First-principles data

crystal; space group; system; functional; remark; A_iso(⁶⁹Ga) [MHz]; ⁶⁹Ga anisotropic hyperfine parameter b (A∥ = a + 2b) [MHz]
β-Ga2O3; C2/m; Tc on Ga's site, charge +1, spin 3/2, on the Ga site with 6 O at a mean 2.00 Å, about Cs symmetry, nucleus: Ga with 4 O at 1.82 to 1.89 Å, 3.45 Å from the atom with the most spin, mean of 2 alike; DD-PBE0 on HSE06 geometries; the isotropic part lacks core polarization; 9.33; 0.83
gallium mononitride; -; Ga-site vacancy next to substitutional Mn on the Ga site, charge -2, spin 3/2, about Cs symmetry, nucleus: Ga with 4 N at 1.94 to 1.96 Å, 3.18 Å from the atom with the most spin; DD-PBE0 on HSE06 geometries; "may be spin-contaminated; the isotropic part lacks core polarization"; 15.3; 0.62
low quartz (silicon(IV) oxide); -; substitutional Ge on the Si site next to substitutional Ga on the Si site, charge 0, spin 1/2, about C1 symmetry, nucleus: Ga with 4 O at 1.75 to 2.01 Å, part of the defect, 2.01 Å from the atom with the most spin; r²SCAN on HSE06 geometries; "HSE06, which gave the structure, may spread the hole too far; the isotropic part lacks core polarization; in a test radical the isotropic part was over 25% off the all-electron value"; -52.9; -1.87
gallium monoarsenide; -; Ga-on-As antisite next to substitutional C on the As site, charge 0, spin 1/2, about Cs symmetry, nucleus: Ga with 4 As at 2.45 to 2.46 Å, 6.17 Å from the atom with the most spin, mean of 2 alike; PBEsol on HSE06 geometries; "probably depends on the cell's size; the isotropic part lacks core polarization"; 17.0; 5.46
gallium monophosphide; -; substitutional Au on the Ga site, charge +1, spin 3/2, about Td symmetry, nucleus: Ga with 4 P at 2.36 Å, 7.7 Å from the atom with the most spin, mean of 12 alike; DD-PBE0 on HSE06 geometries; "the ground state is unsure; the isotropic part lacks core polarization"; 0.98; 0.61
cassiterite (tin(IV) oxide); -; substitutional Ga on the Sn site next to substitutional Ga on the Sn site, charge -1, spin 1/2, about Cs symmetry, nucleus: Ga with 6 O at 1.92 to 2.17 Å, part of the defect, 2.17 Å from the atom with the most spin; DD-PBE0 on HSE06 geometries; the isotropic part lacks core polarization; -31.8; -0.23
wurtzite AlN; P63mc; Ga on Al's site next to Y on Al's site, charge +1, spin 1/2, about C1 symmetry, nucleus: Ga with 4 N at 1.90 to 1.97 Å, part of the defect, 1.97 Å from the atom with the most spin; HSE06; the isotropic part lacks core polarization; -95.3; 2.66
ordered Hf0.5Zr0.5O2; Pc; interstitial H next to substitutional Ga on the Hf site, polar orthorhombic phase, Hf and Zr in alternate (001) planes, charge -1, spin 1/2, about C1 symmetry, nucleus: Ga with 3 O at 1.87 to 1.99 Å and 1 H at 1.90 Å, part of the defect and with the most spin; PBEsol on HSE06 geometries; "this charge is never the stable one; the isotropic part lacks core polarization"; 4351; 65.3